Calculations on gaseous AsO(OH)2 (name: dihydroxooxoarsenic) with ωB97X-D3(BJ) yield a lowest integrated spin density on one hydroxyl ligand (Hirshfeld partitioning) of 0.09 and a highest Hirshfeld spin population ρ_spin on a single OH ligand of 0.11.
Calculations on gaseous GeF(OH)3⁻ (doublet, anion of: fluorotrihydroxygermane) with ωB97X-D3(BJ) yield a lowest integrated spin density on one hydroxyl ligand (Hirshfeld partitioning) of 0.05 and a highest Hirshfeld spin population ρ_spin on a single OH ligand of 0.16.